{"formula": "ordered K0.5Na0.5SrBr3", "sg": "R3, #146", "xc": "hybrid DFT (HSE06)", "lattice constant a [Å]": 7.849, "lattice constant c [Å]": 20.85}
{"formula": "(100) BaCdBiF surface", "sg": "P4/nmm, #129", "case": "t_film = 6.9 Å", "xc": "rev-vdW-DF2", "remark": "doubtful: the gap is so narrow that the bands may be crossed or inverted", "calculated band gap [eV]": 0.1}
{"formula": "ordered CuIn0.5Al0.5Se2", "sg": "I-42m, #121", "xc": "hybrid DFT (HSE06)", "calculated widest gap near the Fermi level [eV]": 1.208, "calculated gap between filled and empty levels [eV]": 1.208}
{"formula": "PtV2Se6", "sg": "C2/m, #12", "xc": "rVV10", "lowest optical phonon at the zone centre (negative if imaginary) [cm⁻¹]": 60.97}
{"formula": "(010) RuBiAs surface", "sg": "P2_1/c, #14", "case": "t_film = 6.4 Å", "xc": "DFT (r2SCAN)", "mean distance to the nearest neighbour [Å]": 2.458, "distance between the film's outermost nuclei [Å]": 5.277, "shortest distance between two atoms [Å]": 2.326}
{"formula": "MgLi3", "sg": "Pm-3m, #221", "case": "Hg on the Li site (Hg_{Li}), 1 out of 24", "xc": "DFT-PBEsol", "remark": "doubtful", "substitution energy [eV]": -1.1}
{"formula": "(010) Mn6Co5Ga surface", "sg": "Cmmm, #65", "case": "t_film = 12.0 Å", "xc": "DFT-PBEsol", "work function [eV]": 4.8}
{"formula": "Hf3Rh2NiGa3", "sg": "P31m, #157", "xc": "PBEsol+DMFT", "largest lasting moment of a d shell in the paramagnet [μB]": 0.038, "largest instantaneous moment of a d shell [μB]": 1.229}
{"formula": "TaSn", "sg": "P2_13, #198", "xc": "HSE03", "calculated band gap [eV]": 0.0}
{"formula": "CsCaMnCl6", "sg": "C2, #5", "xc": "DFT (r2SCAN)", "calculated band gap [eV]": 0.8}
{"formula": "(110) V3Ni2 surface", "sg": "I4/mmm, #139", "case": "t_film = 7.0 Å", "xc": "DFT (r2SCAN)", "surface energy [J/m²]": 2.9}
{"formula": "(110) Y4AgAl3 surface", "sg": "P4/mmm, #123", "case": "t_film = 10.0 Å", "xc": "hybrid DFT (HSE06)", "work function [eV]": 3.3}
{"formula": "tetragonal SrMoO4", "case": "Sc on the Mo site (Sc_{Mo}), 1 out of 4", "xc": "BEEF-vdW", "calculated widest gap near the Fermi level [eV]": 2.773, "calculated gap between filled and empty levels [eV]": 0.299}
{"formula": "Al6C3N2", "sg": "R-3m", "case": "Zn substituting for Al (next to 1 C and 3 N), 1 in 24", "xc": "hybrid DFT (HSE06)", "calculated widest gap near the Fermi level [eV]": 0.785}
{"formula": "Pd3Zn2O8", "sg": "C2/m", "case": "neutral Zn-on-Pd antisite (site 1 of 2), 26-atom cell, from the pure elements", "xc": "DFT-PBEsol", "formation energy [eV]": -0.2}
{"formula": "ordered Sn0.6Ge0.4S0.4Se1.6", "sg": "Cm, #8", "case": "freestanding sheet, 2L", "xc": "r2SCAN+D3(BJ)", "remark": "doubtful", "electron affinity [eV]": 5.7}
{"formula": "Ti3Mo2", "sg": "R-3m, #166", "xc": "WC", "density of states within about 0.2 eV of the Fermi level [states/eV per atom]": 1.277}
{"formula": "BiCo2F9", "sg": "P321, #150", "case": "O on the F site (O_{F}) (next to 1 Co), 1 out of 27", "xc": "DFT (r2SCAN)", "remark": "not the ground state; doubtful: the cells may differ in a second way, such as a distortion that only some of them made, so their differences needn't come from the stated change", "density of states within about 0.4 eV of the Fermi level [states/eV per atom]": 0.068, "spin polarisation near the Fermi level [%]": -75.98}
{"formula": "Pd6InSn", "sg": "P-6m2, #187", "xc": "MACE-MPA-0 (machine-learned potential)", "volume [Å³ per atom]": 17}
{"formula": "RhCo", "case": "(110) film, about 9 Å thick ({100} on the underlying cubic axes), with Nb for the outermost Co", "xc": "HISS", "calculated band gap [eV]": 0.0}
{"formula": "CuGeAsSe", "sg": "R3m, #160", "case": "neutral interstitial Se (Se_{i}), 28-atom supercell, elemental reference states", "xc": "DFT-PBEsol", "formation energy [eV]": 1.7}
{"formula": "enargite-type Cu3PSe4", "case": "Cd on the Cu site (Cd_{Cu}) (site 1 of 2), 1 out of 12", "xc": "BEEF-vdW", "remark": "doubtful: it includes the strain energy of another functional's geometry", "substitution energy [eV]": 0.0}
{"formula": "Hf2CSe", "sg": "R3m", "xc": "vdW-DF3-opt2", "remark": "doubtful: it includes the strain energy of another functional's geometry", "formation energy [eV per atom]": -1.2}
{"formula": "PbCdSn2Se4", "sg": "P-1, #2", "case": "neutral Pb-on-Se antisite (Pb_{Se}) (next to 2 Cd, 1 Pb and 3 Sn), cell size N_atoms = 32", "xc": "DFT (r2SCAN)", "mean outward shift of the defect site's first shell of neighbours [Å]": 0.071, "largest shift of a host atom [Å]": 0.289}
{"formula": "Si2CGe", "sg": "Pmm2", "case": "neutral Ge vacancy (site 2 of 3), 48-atom cell, from the pure elements", "xc": "DFT-PBEsol", "formation energy [eV]": -1.2}
{"formula": "Fe3CoP4", "sg": "Pm, #6", "case": "Mn on the Co site (Mn_{Co}), 1 out of 4", "xc": "DFT-PBEsol", "remark": "doubtful: the average over energy may be far from the value at the Fermi level itself, and can even change the other way", "spin polarisation near the Fermi level [%]": -30.26}
{"formula": "Ba4ZnIn2", "sg": "I4/mmm", "case": "Mg substituting for Zn, 1 in 4", "xc": "hybrid DFT (HSE06)", "density of states within about 0.4 eV of the Fermi level [states/eV per atom]": 0.807}
{"formula": "Au12Ag3Cu", "sg": "P4/mmm, #123", "case": "neutral Cu-on-Ag antisite (Cu_{Ag}) (site 2 of 2), cell size N_atoms = 32", "xc": "DFT (r2SCAN)", "density of states within about 0.4 eV of the Fermi level [states/eV per atom]": 0.280}
{"formula": "InGa3N2As2", "sg": "R3m", "case": "(11-20) surface, 9.1 Å film", "xc": "DFT-PBEsol", "electron affinity [eV]": 4.5}
{"formula": "Cu4LaSb3O4S2Se2", "sg": "I4mm", "xc": "DFT (r2SCAN)", "volume [Å³ per atom]": 16}
{"formula": "(001) rock-salt GaTe surface", "case": "t_film = 14.5 Å", "xc": "DFT (r2SCAN)", "remark": "doubtful", "surface energy [J/m²]": 0.3}
{"formula": "ordered AlP0.6Sb0.4", "sg": "Imm2, #44", "xc": "HISS", "calculated smallest direct gap [eV]": 1.645}